DFT results

- polar orthorhombic (Pca21) HfO2 with Al on 12.5% of the cation sites and Ta on 12.5% of the cation sites, stress-free, one quasi-random Hf24Al4Ta4O64 cell, single domain, axis 1 the long one and 3 along the polarization as counted from fluorite: LDA (remark: not checked against measurements) elastic stiffness C44 77 GPa, elastic stiffness C55 75 GPa, elastic stiffness C66 115 GPa
- initially bare monoclinic HfO2(-111), after adsorbing 6.9 HCl per nm², 1.31 nm² cell: r2SCAN+rVV10 (remark: a rebuilt layer, which a real surface needn't reach; from a provisional projection) mean H-O ICOHP for added hydrogen bonded to 1 O -8.65 eV, mean ICOBI per H–O bond, added H with 1 O neighbours 0.68
- Si-O bond breaking by H2O, with assistance from H2SO4, in the water-solvated Si(OSiH3)2(OH)-OSiH3 cluster model of SiO2, associative alternative to the most favorable pathway found, 1 M etchant as a preformed complex, 3 added explicit waters: LC-ωPBE-D3(BJ)/SMD//B3LYP-D4 (remark: this method missed its lab check) Gibbs free energy barrier at 25 °C (largest rise from the reactants or any preceding minimum) 77.7 kJ mol⁻¹
- Ge(111) surface with each topmost Ge atom bonded to one H atom, etch step (*Ge)SiI3 + HF(g) + H2O(g) → *GeH + H2O(g) + SiI3F(g) (HF breaking the last Si-Ge back bond, with H2O as the proton's relay), 1.25 nm² slab model: RPBE//r2SCAN+rVV10 (remark: r2SCAN+rVV10 missed its lab check on barriers; a higher saddle may lie on the way; the saddle covers only part of the step) E_a (from the adsorbed state) 1.65 eV, ΔE‡ measured from the separated reactants 1.38 eV, E(TS) − E(adsorbed products) 2.36 eV
- one Rh atom on free-standing monolayer 1H-NbS2 with one S vacancy in the upper face: r2SCAN+rVV10 on rev-vdW-DF2 geometries (remark: not checked against measurements; a trap on the path costs more to leave; from below, a trap on the path costs more to leave; noisy, as this method makes the sheet falsely magnetic) penetration barrier from above, relative to the landing site 1.64 eV, E_a for penetration of the sheet from below, from the landing site 1.51 eV
- CuS2 [Pnnm]: HSE06 (remark: not checked against measurements) Sharvin conductance per unit area through the (111) plane 0.620 ×10¹⁵ S/m², ⟨G/A⟩ in the ballistic limit, averaged over all plane normals 0.615 ×10¹⁵ S/m²
- amorphous SiO2 with 4.1 OH per nm², reaction O-[C6H15Si]* + MoCl5 → O-MoCl4* + [C6H15Si]Cl at a full inhibitor layer of (tert-butyl)(dimethylamino)dimethylsilane (bound by SiMe2(tBu)(NMe2) + H* → SiC6H15* + C2H7N; 2.1 per nm²), less one molecule per cell,, 1.45 nm² cell: rev-vdW-DF2//r2SCAN+rVV10 (remark: not checked against measurements; one patch of a glass that a learned potential made; the slab has a lower form) transition-state energy referenced to the reactants at infinite separation 1.16 eV, activation barrier relative to the adsorbed state 1.75 eV, reaction energy from the separated reactants to the adsorbed products -0.35 eV, ΔE_rxn (separated reactants → separated products) 0.27 eV
- isolated neutral Rh–Te atom pair, lowest-energy state found, zero impact parameter, as a function of c.m. collision energy: scalar-relativistic CCSD(T) (remark: not checked against measurements) apsis of the collision at 1 eV 1.903 angstrom, apsis of the collision at 3 eV 1.827 angstrom, apsis of the collision at 10 eV 1.674 angstrom, apsis of the collision at 30 eV 1.478 angstrom, apsis of the collision at 100 eV 1.222 angstrom